PET-OMAD-S+D3(BJ) (machine-learned potential) run on ordered In0.5Al0.5N (I-42d, no. 122) finished: E_f = -0.8 eV atom⁻¹
rSCAN run on ordered RuSn0.25Si0.75 (R3, no. 146) finished: E_f = -0.4 eV atom⁻¹
PBEsol run on SnSb2Te4, nanosheet finished: E_f = -0.1 eV atom⁻¹
PBE+U run on CoBi2MnO6 (C2/c, no. 15) finished: E_f = -1.6 eV atom⁻¹
PET-OMat-S (machine-learned potential) run on HfZrTi2Cr8 (P3m1, no. 156) finished: E_f = -0.1 eV atom⁻¹
SevenNet-0 (machine-learned potential) run on Li2ZnSnS4 (I-4, no. 82) finished: E_f = -0.9 eV atom⁻¹
PBE run on BaFe2P4 (Fddd, no. 70) finished: E_f = -0.6 eV atom⁻¹
PBE+D3(BJ) run on Ta2W2S5Se3 (Pm, no. 6) finished: E_f = -0.9 eV atom⁻¹
PBE run on CoAg2Cu (R3m, no. 160) finished: E_f = 0.2 eV atom⁻¹
PBEsol run on RuBiO3 (Pm-3m, no. 221) finished: E_f = -0.8 eV atom⁻¹
MACE-MPA-0 (machine-learned potential) run on AuInSbCl (Pmn21) (remark: doubtful: it includes the strain energy of another functional's geometry) finished: E_f = -0.2 eV atom⁻¹
PBEsol run on SrInVO4 (I4mm, no. 107) finished: E_f = -2.2 eV atom⁻¹
PBE+D3(BJ) run on SnCdO2 (P4mm, no. 99) finished: E_f = -1.0 eV atom⁻¹
PET-OMAD-S (machine-learned potential) run on SiPSe3 (P21/c, no. 14) finished: E_f = 0.0 eV atom⁻¹
RPBE run on SiO2 (P6222, no. 180) (remark: doubtful: it includes the strain energy of another functional's geometry) finished: E_f = -2.6 eV atom⁻¹; vs measured: SiO2 (low quartz (α-quartz), P3121): formation enthalpy -910.9 kJ/mol (298 K)
PBEsol run on Nb2HfO6 (P42/mnm, no. 136) finished: E_f = -2.9 eV atom⁻¹